Compound	Symmetry	System	Functional	Remark	Result
formation of the BiO⁺/F⁻ ion pair in electron collisions with free BiOF molecules	-	-	CCSD(T)//ωB97X-D3(BJ)	not checked against measurements	thermodynamic energy threshold E<sub>thr</sub> at 0 K 8.63 eV
am-SiO<sub>2</sub> with a surface OH concentration of 4.1 per nm²	-	C atom (in C5H15N2Si; bonded to 3 H and N; one of 4 alike) of the adsorbed product of the step O-H* + SiMe2(NMe2)2 → O-SiMe(NMe2)2* + CH4, coverage 0.69 per nm²	PBEsol ΔSCF on r2SCAN+rVV10 geometries	not checked against measurements; one small patch, and a learned potential made the glass; the surface is metastable, as it has a lower form; the product may have lower forms	C 1s core-electron binding energy shift (ΔCEBE) from C with 3 H and one N as bonded neighbors in an isolated Me2Si(NMe2)2 molecule -0.11 eV
Ti(CH<sub>3</sub>)F<sub>3</sub>* → TiF<sub>3</sub>* + CH<sub>3</sub>* on Al-terminated γ-TiAl(110)	-	-	harmonic transition-state theory on rev-vdW-DF2	this method missed its lab check on barriers	log10(k<sub>f</sub>/s⁻¹) at 200 °C 3.5; log10(k<sub>f</sub>/s⁻¹) at 300 °C 5.3; log10(k<sub>f</sub>/s⁻¹) at 400 °C 6.5; log10 of the reverse reaction rate per site in s⁻¹ at unit coverages and 300 °C 9.7
loss of one Cl atom from adsorbed SiH<sub>2</sub>Cl to the surface, forming SiH<sub>2</sub>* and Cl*, on Si-terminated MoSi<sub>2</sub>(112) in the tetragonal phase	-	-	harmonic transition-state theory on RPBE//rev-vdW-DF2	the saddle is mainly another motion than the bond's breaking	log10(k<sub>f</sub>/s⁻¹) at 200 °C 3.2; log10(k<sub>f</sub>/s⁻¹) at 300 °C 4.7; log10(k<sub>f</sub>/s⁻¹) at 400 °C 5.8; log10 of the reverse reaction rate per site in s⁻¹ at unit coverages and 300 °C 2.1
layered Ruddlesden-Popper perovskite Ca<sub>2</sub>ZrO<sub>4</sub>	-	(001) film at 0% biaxial strain, space group Pbca, the ideal Ruddlesden-Popper cell's axes a ≤ b	PBEsol on r2SCAN+rVV10 geometries	not checked against measurements	mean O Born charge Z* parallel to a -2.58 e; mean O BEC along b -2.58 e; ⟨Z*<sub>cc</sub>⟩ of O -2.47 e
perovskite BaZrO3	-	(110) film at -2% biaxial strain, space group Imma, pseudocubic axes a ≤ b	r2SCAN+rVV10	this method missed its lab check; r2SCAN+rVV10 missed a lab check of how strain shifts anatase's soft mode	frequency of the soft mode polarized along a 130 cm⁻¹; soft phonon frequency for polarization along b 130 cm⁻¹; frequency of the soft mode polarized along c 133 cm⁻¹; fractional soft-mode contribution to ε<sub>ion</sub> along a 0.18; Δε<sub>soft</sub>/ε<sub>ion</sub> along b 0.15; relative contribution of the soft mode to the lattice dielectric constant along c 0.36
substitutional defect N_Se in an unsupported 2H-WSe<sub>2</sub> sheet one monolayer thick	-	-	rev-vdW-DF2	-	preferred charge state when the Fermi level lies at the middle of the band gap -1 e
4H-SiC	-	Si-on-C antisite paired with a vacant C site, 4H polytype, charge 0, C1 symmetry, local vibrational mode: the highest of 2, in a phonon gap	DFT (r2SCAN)	its lab check passed, but had no case like this	wave number within the harmonic approximation 657 cm⁻¹; harmonic LVM frequency ω with ³⁰Si instead of ²⁸Si as the defect Si atom 647 cm⁻¹
WO<sub>2</sub>Cl<sub>2</sub> adsorbate on a hydroxylated α-Al<sub>2</sub>O<sub>3</sub>(0001) surface with a bridging OH coverage of 15.3 per nm²	-	coverage 0.73 per nm², intact	rev-vdW-DF2//r2SCAN+rVV10	not checked against measurements; a bond of the surface opens	adsorption energy (negative if bound) -1.04 eV
CuAu-ordered GaAlAs2	P-4m2	interstitial Ru, an ordered alloy	DD-RSH-CAM	a lower state may be missing; less sure for a partly filled d or f shell; this method missed its lab check	transition level ε(+2/+1) measured from the VBM 0.33 eV; transition level ε(+2/+1) measured down from the CBM 1.70 eV; transition level ε(+1/0) measured from the VBM 0.71 eV; transition level ε(+1/0) measured down from the CBM 1.33 eV
clean Ir(111)	-	In atom (in Cl2In; bonded to 2 Cl, and to 3 Ir of the surface) of reacted InCl3 (split into Cl2In (on Ir) and Cl (on Ir)), coverage 0.98 per nm²	r2SCAN on r2SCAN+rVV10 geometries	other products may be lower	ground-state q<sub>Bader</sub>(In) 1.16 e; In Bader charge (core-hole state, incl. hole charge) 1.26 e; Bader electrons gained by the adsorbate upon core-hole creation (overestimates the charge transfer) 0.90
the reaction C2H2* → 2 CH* on Ni(111)	-	-	rev-vdW-DF2	not checked against measurements	reaction energy for separately adsorbed reactants and products 0.32 eV
addition reaction RuO<sub>4</sub> + BH<sub>3</sub> → RuH(O)<sub>3</sub>(BH<sub>2</sub>O) in the gas phase	-	-	PBE0-D3(BJ) on a saddle from the learned potential OrbMol-v2	not checked against measurements; DFT didn't confirm this saddle	electronic energy of the transition state for step 1 of 2 on the singlet pathway relative to the separated reactants -44.3 kJ/mol
the gas-phase reaction Zr(OMe)3(OEt) → ZrH(OMe)3 + MeCHO	-	-	CCSD(T)//PBE0-D3(BJ)	not checked against measurements	enthalpy of reaction at 298 K 230.1 kJ/mol
gaseous SOCl⁻	-	triplet, anion of: chlorooxosulfur	ωB97X-D3(BJ)	a ground state's spin is unsure	harmonic frequency ω_1 (of 4 modes, lowest first) 78 cm⁻¹; harmonic frequency ω_2 (of 4 modes, lowest first) 80 cm⁻¹; harmonic frequency ω_3 (of 4 modes, lowest first) 140 cm⁻¹; harmonic frequency ω_4 (of 4 modes, lowest first) 1147 cm⁻¹
hydroxylated monoclinic ZrO<sub>2</sub>(-111) with 4.5 bridging OH nm⁻²	-	acetylacetone (enol) adsorbed, 1.33 nm² cell	transition-state theory on optB88-vdW//r2SCAN+rVV10	not checked against measurements	Arrhenius activation energy of molecular desorption at 250 °C 1.12 eV; 150 °C rate constant for desorption as the intact molecule, as log10(k/s⁻¹) 5.1; 250 °C rate constant for desorption as the intact molecule, as log10(k/s⁻¹) 7.7; 350 °C rate constant for desorption as the intact molecule, as log10(k/s⁻¹) 9.4; 450 °C rate constant for desorption as the intact molecule, as log10(k/s⁻¹) 10.6
clean Cu(111)	-	one impact of a neutral 15 eV Ar atom, incident along the normal, aimed at a point 0.1 Å from the middle of the widest gap between the top atoms, on a line that passes 1.36 Å from Cu at the top and 1.47 Å from Cu at the top, slab at 0 K, depths below the host's highest atom, negative above it	r2SCAN molecular dynamics	one trajectory, not a mean	projectile KE after 65.5 fs 0.78 eV; projectile KE after 88.9 fs 1.72 eV; projectile KE after 110.4 fs 2.10 eV; projectile KE after 130.5 fs 2.20 eV; projectile KE after 150.5 fs 2.20 eV
gaseous MeSO3H⁺	-	doublet, cation of: methanesulfonic acid	ωB97X-D3(BJ)	-	ZPE 1.638 eV
amorphous mixed oxide of indium, gallium and zinc in the atomic proportions 3:2:1	-	In atom (bonded to 5 O and 1 H; to 6 O without the defect; 2.29 Å from the defect) at an O vacancy holding one H (charge -1; as H on metal; the missing O was bonded to 3 In and 1 Ga; nearest metals Ga at 2.0 Å, In at 2.3 Å, In at 2.3 Å, In at 2.8 Å and Zn at 3.5 Å)	DFT (r2SCAN)	not checked against measurements; a learned potential made the glass; it may ionize in a larger cell; metals trap two of the electrons, and in HSE06 such forms are almost never as stable as charge +1; includes a lasting rearrangement of the glass; without the cell's charged background, about 0.2 eV higher per unit of positive charge; with the core hole its sign may differ	In 1s XPS binding energy shift (initial-state approximation) referenced to the mean of all In sites in the defect-free film -0.04 eV; ΔE<sub>B</sub>(In 1s, initial state) with respect to the same site in the defect-free cell 0.57 eV
Zr<sub>2</sub>Si	I4/mcm, no. 140	r2SCAN structure	r2SCAN + Boltzmann transport with a constant mean free path	this method missed its lab check; a component's sign depends on the scattering that is assumed; the bands' parts of the mean Hall coefficient nearly cancel, so unequal scattering could change even its sign; so anisotropic that a polycrystal's value can lie far from the mean	ordinary R<sub>H</sub> at 295 K (H ∥ a, low-field limit, negative if electron-like) -0.152 ×10⁻¹⁰ m³/C; 295 K low-field ordinary Hall coefficient (B along c, electrons negative, holes positive) 8.91 ×10⁻¹⁰ m³/C; orientation-averaged normal Hall coefficient at 295 K (low field, negative for n-type conduction) 2.87 ×10⁻¹⁰ m³/C
Pca2_1 HfO<sub>2</sub> (001) slab in vacuum (12 cation layers)	-	polar axis c, 1×2 cell, with 1 × (O²⁻ added on the positive face and O²⁻ taken off on the negative face) per 52 Å² cell	r2SCAN+rVV10	not checked against measurements	bulk-referenced out-of-plane strain between cation planes 7 and 8 (labeled from the face with positive bound polarization charge) 0.0 %; bulk-referenced out-of-plane strain between cation planes 8 and 9 (labeled from the face with positive bound polarization charge) -0.1 %; bulk-referenced out-of-plane strain between cation planes 9 and 10 (labeled from the face with positive bound polarization charge) 0.0 %; bulk-referenced out-of-plane strain between cation planes 10 and 11 (labeled from the face with positive bound polarization charge) 0.5 %; bulk-referenced out-of-plane strain between cation planes 11 and 12 (labeled from the face with positive bound polarization charge) 7.2 %
amorphous mixed oxide of indium, gallium and zinc in the atomic proportions 2:1:1	-	Zn atom (bonded to 5 O and 1 H; to 5 O without the defect; 1.81 Å from the defect) at interstitial H (charge -1; as H on metal; nearest metals Zn at 1.7 Å, Zn at 1.8 Å, In at 2.1 Å, In at 3.1 Å and In at 3.3 Å)	HSE06 on r2SCAN geometries	such values missed their lab check; a learned potential made the glass; usually not the lowest form at this charge	QCC C_Q for Zn-67 -10.5 MHz
the gas-phase reaction SiMe(NMe2)3 + H2O → Si(NMe2)3(OH) + CH4	-	-	transition-state theory on CCSD(T)//PBE0-D3(BJ)	not checked against measurements; the barrier from the reactants' complex may be much higher	log10 of the effective first-order rate constant in s⁻¹ for 100 Pa of coreactant at 200 °C -21.5; log10 of the effective first-order rate constant in s⁻¹ for 100 Pa of coreactant at 300 °C -17.5; log10 of the effective first-order rate constant in s⁻¹ for 100 Pa of coreactant at 400 °C -14.6
the gas-phase ion-pair formation e⁻ + MoHF3 → MoF3⁺ + H⁻ + e⁻	-	-	r2SCAN-D4//ωB97X-D3(BJ)	not checked against measurements	thermodynamic energy threshold E<sub>thr</sub> at 0 K 11.17 eV
gas-phase dissociative electron attachment e⁻ + pyrimidine → C4H3N2 (SMILES [c]1cncnc1) + H⁻	-	-	PBE0-D3(BJ)//ωB97X-D3(BJ)	not checked against measurements	thermodynamic energy threshold E<sub>thr</sub> at 0 K 4.15 eV
OH-covered a-InGaZnO<sub>4</sub> with 6.9 OH nm⁻²	-	reaction O-AlMe2* + H2O → O-AlMe(OH)* + CH4 (co-reactant's ligand exchange; following O-H* + AlMe3 → O-AlMe2* + CH4; the grafted Al is bonded to one O and one OH of the surface), 1.16 nm² cell	r2SCAN+rVV10	one patch of a glass that a learned potential made; other bonds change too	Al-O bond length of the newly formed bond in the product 1.74 Å; H-O bond length of the newly formed bond in the product 0.97 Å
GaCl<sub>3</sub> on a Si(100)-(2×1) slab whose dimer atoms each carry one H	-	coverage 0.85 per nm², reacted: 1 of its Cl on 1 Si, its Ga on 1 Si, inserted into a surface bond, and in the surface 1 Si-Si bond opened	r2SCAN+rVV10	not checked against measurements; counts from the monomer, though the vapour can be largely dimers; other products may be lower	reactive adsorption energy relative to the gas-phase molecule (negative = exothermic) -0.78 eV
otherwise H-covered GaN(0001)	-	reaction AlCl3(g) + NH2* → NH(AlCl2)* + HCl(g) (exchange with a surface group; the two bonds swap partners) at a surface Ga atom, H on three top atoms in four, a neighbouring Ga bears H, 1.05 nm² cell	r2SCAN+rVV10	not checked against measurements; no saddle was found; the surface rearranged as it relaxed	activation energy from the adsorbed state 2.26 eV; E<sub>a</sub>,overall incl. desorption (largest energy increase from any state to a later one) 2.26 eV
Pt_Si defect 3.1 Å beneath the Ni-terminated (100) surface of δ-Ni<sub>2</sub>Si	-	axes b < a < c	RPBE on rescaled rev-vdW-DF2 geometries	the same calculation in rev-vdW-DF2 missed its lab check on pure metals; a whole plane shifted sideways, so it may depend on the slab's size	solute segregation energy (zero at the corresponding site 3.5 Å deep, negative where this site is more stable) -0.11 eV
amorphous mixed oxide of indium, gallium and zinc in the atomic proportions 3:1:2	-	Ga atom (bonded to 4 O; 3.91 Å from the defect) at an O vacancy holding one H (charge +1; as H on metal; the missing O was bonded to 1 In, 1 Ga and 2 Zn; nearest metals Ga at 1.7 Å, In at 2.2 Å, Zn at 2.9 Å, Zn at 3.0 Å and Zn at 3.0 Å)	LAK on r2SCAN geometries	such values missed their lab check; a learned potential made the glass; includes a lasting rearrangement of the glass	⁷¹Ga C_Q 15.9 MHz
hexagonal La2O3	P-3m1	Cd on La's site, in the growth that favours it most, with chemical potentials relative to the elements of -1.42 eV for Cd and -7.53 eV for La	r2SCAN with HSE06 band edges	not checked against measurements	formation energy (charge +1, Fermi level at VBM) 0.51 eV; formation energy (charge -1, Fermi level at VBM) 2.79 eV; formation energy (charge -2, Fermi level at VBM) 7.14 eV; formation energy (charge -3, Fermi level at VBM) 11.36 eV; defect formation energy at mid-gap 0.14 eV
NiSi<sub>2</sub>	Fm-3m, no. 225	Ni self-interstitial	DFT-PBEsol	the same calculation in r2SCAN missed its lab check on diffusion in compounds; which defect holds an off-stoichiometry is unsure	Q (formation plus migration), stoichiometric crystal at 300 °C 3.77 eV